extra H atom placed interstitially in amorphous In-Ga-Sn-Zn oxide with In:Ga:Sn:Zn = 2:1:1:2, mean over samples by HSE06 + transition-state theory with r2SCAN prefactors (remark: a learned potential made the glass; the activation energy is too high, to judge by measurements on In-Ga-Zn oxides) -> activation energy of diffusion for the defect in the +1 charge state, 100–400 °C 1.30 eV
hydrogen interstitial defect in a-In-Hf-O, In/Hf = 5/1, sample #6, 155 atoms by r2SCAN + transition-state theory (remark: a learned potential made the glass; the activation energy is too high, to judge by measurements on In-Ga-Zn oxides) -> activation energy of diffusion for the defect in the +1 charge state, 100–400 °C 1.57 eV, log D<sub>0</sub> (base 10, D<sub>0</sub> in cm²/s) from the Arrhenius relation D = D<sub>0</sub> exp(-E<sub>a</sub>/kT), q = +1, 100 to 400 °C 0.2
H interstitial in 4:1:1 (In:Ga:Sn) amorphous In-Ga-Sn oxide, mean over samples by HISS + transition-state theory with r2SCAN prefactors (remark: a learned potential made the glass; the activation energy is too high, to judge by measurements on In-Ga-Zn oxides) -> activation energy of diffusion for the defect in the +1 charge state, 100–400 °C 1.43 eV
an O vacancy in amorphous In-Zn oxide (In:Zn = 1:3), 153-atom sample no. 1 by HSE06 + transition-state theory with r2SCAN prefactors (remark: a learned potential made the glass; not checked against measurements; corrected for the glass's own relaxation) -> activation energy of diffusion for the defect in the +2 charge state, 100–400 °C 1.44 eV, log D<sub>0</sub> (base 10, D<sub>0</sub> in cm²/s) from the Arrhenius relation D = D<sub>0</sub> exp(-E<sub>a</sub>/kT), q = +2, 100 to 400 °C -1.3